Calculated properties

At the r²SCAN level, a neutral vacancy on the S sublattice (site 1 of 2) in hexagonal RbKSc₂S₄ (space group P6̄m2) (supercell of 32 atoms) shows an average outward displacement of the defect's nearest neighbors of 0.052 angstrom and a maximum host-atom displacement of 0.052 angstrom.

According to r²SCAN, a Hf atom occupying a Ti lattice site in tetragonal ScTi₂Al₄ (space group I4/mmm) (1-in-8 replacement) has a cell parameter a of 6.754 angstrom, a c-axis lattice parameter of 5.425 angstrom, an average distance from the impurity site to the 10 nearest atoms of 2.820 angstrom and a lattice volume change on a per-atom basis of 1.379 %.

At the PET-MAD-S 1.6 (machine-learned potential) level, the monoclinic RuBiAs (001) surface (space group P2₁/c) (9.0 Å thick film) shows a γ_surf of 1.16 J m⁻².

At the optB88-vdW level, a neutral Se-on-S antisite (site 2 of 4) in Pt5S4Se5Te (space group P3m1) (45-atom cell, from the pure elements) (remark: doubtful: it includes the strain energy of another functional's geometry) shows a defect formation energy of 0.29 eV.

According to HSE06, orthorhombic LaCrCl₃F₃ (space group Fmm2) has an E_f of -2.78 eV atom⁻¹.

At the r²SCAN level, a neutral vacancy on the Fe sublattice in cubic HfFe₄Al (space group F4̄3m) (supercell of 24 atoms) shows an average DOS within approximately ±0.4 eV of the Fermi level of 0.709 states/eV per atom, a DOS spin polarization near EF of -31.64 %, a total magnetization of the cell of 30.86 μB and a largest atomic spin magnetic moment of 2.528 μB.

According to TASK, the orthorhombic CdZnTe₂ (110) surface (space group Pmc2₁) (11.5 Å thick film) has an electron affinity χ of 2.89 eV.

At the rev-vdW-DF2 level, trigonal HfSn₃S₄Se₄ (space group P3m1) shows a computed largest energy gap near the Fermi level of 0.502 eV and a computed gap between the highest occupied and lowest unoccupied levels of 0.502 eV.